Calculated properties

hybrid DFT (HSE06) gives PbHgF8 (C2/m) a theoretical minimum direct band gap of 2.07 eV. hybrid DFT (HSE06) gives monoclinic MgCaB4O8 (C2, No. 5) a theoretical electronic band gap of 6.97 eV. the Bethe-Salpeter equation (on r2SCAN's bands, from HSE06's gap) gives cubic HfCs2Cl6 (Fm-3m, No. 225) (gap: HSE06) a first bright exciton energy (based on the HSE06 gap) of 3.97 eV. DFT (r2SCAN) gives tetragonal Be2Pd (I4/mmm, No. 139) (no spin) a formation energy of -0.35 eV atom⁻¹. DFT (PBEsol) predicts that trigonal U2La2O9 (P-3m1, No. 164) has a ρ of 8.39 g/cm³. r2SCAN+rVV10 gives K2Lu5Au3O10 (R-3m) a cell volume per atom of 15.2 Å3/atom. DFT (r2SCAN) predicts that trigonal RbAlS2O8 (P-3m1, No. 164) has a formation energy of -2.03 eV atom⁻¹. DFT (PBE) gives monoclinic CoNiAg2F6 (P21/c, No. 14) a formation energy of -1.40 eV atom⁻¹. DFT (PBE) predicts that tetragonal Cu2CsF6 (I41/amd, No. 141) has a ρ of 4.42 g/cm³, an E_compound − E_competing phases of -40 meV per atom, an atomisation energy per atom of 3.48 eV atom⁻¹ and a Fermi-level density of states of 0.38 per eV per atom. r2SCAN+rVV10 predicts that tetragonal Li3SbS4 (I-42m, No. 121) has a cell volume per atom of 20.3 Å3/atom. DFT (r2SCAN) predicts that monoclinic V2CoSe4 (C2/m, No. 12) has a ρ of 5.99 g/cm³, an E_compound − E_competing phases of 19 meV per atom and an atomisation energy per atom of 4.25 eV atom⁻¹. DFT (r2SCAN) predicts that rhombohedral Be2MgLa2O6 (R-3m, No. 166) has an optical dielectric constant calculated with r2SCAN of 4.23. DFT (r2SCAN) predicts that tetragonal BiInNa2 (P4/mmm, No. 123) has a cell volume per atom of 27.0 Å3/atom. PBEsol+DMFT at 600 K gives monoclinic Mn2O3 (C2/c, No. 15) (double counting: following, kelvin: 600) a proportion of states on the magnetic ions at the poorer edge of the DMFT band gap, defined as 0 if the gap is absent or set by a broad band of 67 %. DFT (r2SCAN) gives monoclinic ordered Rb0.5Li0.5PS3 (C2, No. 5) a formation energy of -0.70 eV atom⁻¹. DFT (PBE) gives orthorhombic Al2YLaO6 (Pmn21, No. 31) a magnetization M of 0.00 μ_B/atom. In experiments on ZnCO3 (R-3c), the formation enthalpy is -192.9 kcal/mol (298 K). PBE0 predicts that calcite-type ZnCO3 has a formation energy of -1.52 eV atom⁻¹. DFT (PBEsol) gives cubic BiV15 (Pm-3m, No. 221) a magnetization M of 0.00 μ_B/atom. DFT (r2SCAN) gives orthorhombic NiFe3B2 (Fmm2, No. 42) a maximum local magnetic moment of 2.56 Bohr magnetons, a magnetic polarization J of 1.60 T, a magnitude of the spin polarization at the Fermi level of 43 % and a magnetic energy difference ΔE = E_other − E_FM (lowest-energy other order) of 121 meV per magnetic atom. DFT (r2SCAN) gives hexagonal InPt2Gd (P63/mmc, No. 194) a cell volume per atom of 20.5 Å3/atom. r2SCAN+rVV10 predicts that orthorhombic MnLi2GeO4 (Pmn21, No. 31) has a formation energy of -2.13 eV atom⁻¹. DFT (r2SCAN) gives monoclinic GaNi2Ge (P21, No. 4) a compression modulus of 159 GPa. DFT (r2SCAN) gives monoclinic PbCaNa2O4 (C2/m, No. 12) (remark: the crystal is unstable) a decomposition energy per O2 released of 3.14 eV per molecule. r2SCANh gives tetragonal CuBS2 (P-4m2, No. 115) a magnetization M of 0.00 μ_B/atom. r2SCAN+U predicts that K2Tl3Mo2I11 (C2/m) has a formation energy of -0.79 eV atom⁻¹. PBEsol+DMFT at 600 K gives tetragonal V2MnO4 (I41/a, No. 88) (double counting: following, kelvin: 600) a proportion of states on the magnetic ions at the poorer edge of the DMFT band gap, defined as 0 if the gap is absent or set by a broad band of 86 % and an average long-lived magnetic moment of the Mn atoms from DMFT of 4.8 Bohr magnetons. r2SCAN+rVV10 predicts that monoclinic PdSeS (C2/m, No. 12) has a formation energy of -0.29 eV atom⁻¹. DFT (r2SCAN) gives LaNi4PdAs3 (Cmcm) a magnetization M of 0.00 μ_B/atom. hybrid DFT (HSE06) gives monoclinic AgNS2O4F2 (C2, No. 5) a theoretical minimum direct band gap of 5.44 eV. r2SCAN+U predicts that monoclinic Fe4MnLiO8 (C2/m, No. 12) has a maximum local magnetic moment of 3.95 Bohr magnetons, a magnetic polarization J of 0.32 T and a magnetic energy difference ΔE = E_other − E_FM (lowest-energy other order) of -234 meV per magnetic atom. an optimally tuned hybrid (PBE-based) gives AlYO3 perovskite a tuned percentage of short-range HF exchange of 30.5 % and a Wannier function spread (tuning orbital) of 1.11 Å². DFT (PBE) predicts that orthorhombic IrOsTaZr (Pmmm, No. 47) has a magnetization M of 0.00 μ_B/atom.